Calculated properties

Crystal & Symmetry & Case & Theory & Remark & Result \\
\hline
gas-phase dissociative ionization e⁻ + FeCpH → FeCp⁺ + H + 2 e⁻ & - & - & CCSD(T)//ωB97X-D3(BJ) & not checked against measurements & thermochemical threshold E_th(0 K) 9.85 eV \\
4H-SiC & - & H–C defect pair (H_i–C_i), 4H polytype, charge +1, Cs symmetry, local vibrational mode: the 4th highest of 6, a bend or wag of H across its bond to C & r2SCAN & - & ¹²C→¹³C isotope shift of the harmonic frequency for the defect's C atom -1.0 1/cm \\
a-InZnO (In:Zn = 1:2) & - & Zn atom (bonded to 3 O; to 4 O without the defect; 3.93 Å from the defect) at interstitial H (charge -1; as a hydroxyl; nearest metals Zn at 2.4 Å, In at 2.4 Å, In at 2.8 Å, Zn at 3.0 Å and In at 3.0 Å) & LAK on r2SCAN geometries & such values missed their lab check; a learned potential made the glass; it may ionize in a larger cell; metals trap two of the electrons, and in HSE06 such forms are almost never as stable as charge +1 & ⁶⁷Zn quadrupole coupling C_Q (eQV_zz/h) 9.9 MHz \\
Ga1 In1 O4 Zn1 & P2/m & N substituting for O (N_O), Ga and Zn ordered in rows, charge 0, spin 1/2, on the O site with 2 Ga and 2 Zn at a mean 2.03 Å, about Cs symmetry, nucleus: O with 1 Zn at 2.00 Å and 3 In at 2.15 to 2.16 Å, 2.93 Å from the atom with the most spin & HSE06 & - & ¹⁷O principal hyperfine coupling constant (smallest in magnitude) -4.50 MHz; ¹⁷O HFC principal value A_ii (second largest in magnitude) -4.69 MHz; ¹⁷O principal hyperfine coupling constant (largest in magnitude) -16.7 MHz; core-polarization contribution to the ¹⁷O isotropic hyperfine coupling constant 3.08 MHz \\
Al,Ce-codoped polar orthorhombic (Pca2_1) HfO2 with Al on 12.5% and Ce on 6.25% of the cation sites and compensating vacancies on 3.12% of the O sites & - & zero external stress, one Hf26Al4Ce2O62 SQS supercell, one domain, index 1 for the long axis and 3 for the polar axis, pointing along P relative to fluorite & LDA & not checked against measurements & e33 piezoelectric coefficient -2.39 C m⁻²; e31 piezoelectric coefficient -0.94 C m⁻²; e32 piezoelectric coefficient -1.61 C m⁻²; e15 piezoelectric coefficient 0.06 C m⁻²; e24 piezoelectric coefficient 0.72 C m⁻² \\
Cu2O(100) with a bridging OH density of 5.6 nm⁻², as a model of the native oxide on Cu & - & MoCl5 adsorbed on a full inhibitor layer of ethanol (bound by EtOH + OH* → C2H5O* + H2O; 5.6 per nm²), less one molecule per cell,, A = 1.43 nm² per cell & r2SCAN+rVV10 & not checked against measurements & adsorption energy for molecular (undissociated) adsorption, negative if favorable -1.93 eV \\
isolated neutral He–Ir diatomic system & - & most stable electronic state found, E = 0 for the dissociated atoms & scalar-relativistic MP2 & not checked against measurements & energy relative to the separated atoms at R = 0.1 Å 9429.2 eV; energy relative to the separated atoms at R = 0.125 Å 6431.6 eV; energy relative to the separated atoms at R = 0.15 Å 4581.9 eV; energy relative to the separated atoms at R = 0.2 Å 2532.1 eV; energy relative to the separated atoms at R = 0.25 Å 1540.5 eV; energy relative to the separated atoms at R = 0.3 Å 1009.3 eV \\
a-HfO2 slab with 6.7 surface OH per nm² & - & HfCl4 adsorbed on a full inhibitor layer of iodoethane (bound by EtI → C2H5* + I*; 1.7 per nm²), in-plane cell area 1.19 nm², pressure of the gas 10 Pa & transition-state theory on ωB97M-V//r2SCAN+rVV10 & not checked against measurements; one patch of a glass that a learned potential made; with estimated vibrations & log10 of the equilibrium fractional coverage by the intact molecule at 250 °C, ignoring reactions 0.0 \\